{"formula": "C-type yttrium(III) oxide", "case": "complex of N replacing O and an Y-site vacancy, charge -1, spin 1/2, on the Y site with 6 O at a mean 2.28 Å, about C1 symmetry, nucleus: Y with 6 O at 2.24 to 2.33 Å, 5.0 Å from the atom with the most spin", "xc": "PBEsol on HSE06 geometries", "remark": "this charge is never the stable one; the isotropic part lacks core polarization", "isotropic HFCC of ⁸⁹Y [MHz]": -2.77, "axial component b of the ⁸⁹Y hyperfine tensor (where A∥ = a + 2b) [MHz]": -0.29}